r2SCAN+rVV10 predicts that substitutional defect Ir_W in an unsupported 2H-WSe2 sheet one monolayer thick (remark: such values missed their lab check) has a (2+/+) double donor level above the valence band of -0.44 eV, a (2+/+) double donor level below the conduction band of 2.14 eV, a charge-state transition energy E(+2/+1) on the absolute vacuum scale of -5.78 eV, a (+/0) donor level above the valence band of 0.58 eV, a (+/0) donor level below the conduction band of 1.12 eV and a charge-state transition energy E(+1/0) on the absolute vacuum scale of -4.76 eV. HSE06 gives carbon on the nitrogen site in freestanding monolayer h-BN (remark: such values missed their lab check) a (+/0) donor level above the valence band of -0.51 eV, a charge-state transition energy E(+1/0) on the absolute vacuum scale of -7.07 eV, a (0/-) acceptor level above the valence band of 3.07 eV and a charge-state transition energy E(0/-1) on the absolute vacuum scale of -3.50 eV. HSE06 gives the complex formed by the Mg vacancy and B at the Mg position in rock-salt magnesium oxide (ground-state structure at each charge state q) (remark: not checked against measurements) a (+/0) donor level above the valence band of 0.55 eV, a pressure derivative of the (+1/0) level position above the valence-band maximum of -23 meV/GPa and a pressure coefficient of the depth of the (+1/0) charge transition level below the conduction band edge of 88 meV/GPa. HSE06 predicts that an interstitial P atom in ferroelectric lithium tantalate [R3c] (remark: a lower state may be missing; the host's gap is unsure; this method missed its lab check) has a (3+/-) transition level above the valence band of 4.32 eV, a (3+/-) transition level below the conduction band of 1.17 eV, a (-/3-) transition level above the valence band of 4.71 eV and a (-/3-) transition level below the conduction band of 0.77 eV. G0W0@r2SCAN + r2SCAN relaxation energies gives Cu at the Zr position in triclinic HZO [P-1] (ordered alloy) (remark: less sure for a partly filled d or f shell; the carriers may be the host's own; a charge may not be stable; the host's gap may be too narrow; not converged with the cell's size; not checked against measurements) a (3+/2+) triple donor level above the valence band of 0.26 eV. HSE06 gives the Ge vacancy in zinc-blende SiGe (chemically ordered alloy, total spin moment of 1 μ_B in the -1 charge state and 2 μ_B in the -2 charge state) (remark: the same atoms are lower as another defect; the spin is unsure) a (-/2-) double acceptor level above the valence band of 0.83 eV and a (-/2-) double acceptor level below the conduction band of 0.27 eV. r2SCAN with HSE06 band edges gives Sn at the Dy position in cubic dysprosia [Ia-3] (8a site, CN = 6 (O), d_avg = 2.28 Å) (remark: the host's gap may be too narrow; this method missed its lab check; 4f levels left out) a (+/-) transition level above the valence band of 3.98 eV and a (+/-) transition level below the conduction band of 1.47 eV. r2SCAN+rVV10 + SOC predicts that Bi substitutional at the S site of freestanding single-layer 1T-HfS2 (remark: its spin or shape changed in this method; such values missed their lab check) has a (2+/+) double donor level above the valence band of 0.24 eV, a (2+/+) double donor level below the conduction band of 1.32 eV, a charge-state transition energy E(+2/+1) on the absolute vacuum scale of -6.40 eV, a (+/0) donor level above the valence band of 0.97 eV, a (+/0) donor level below the conduction band of 0.59 eV and a charge-state transition energy E(+1/0) on the absolute vacuum scale of -5.67 eV.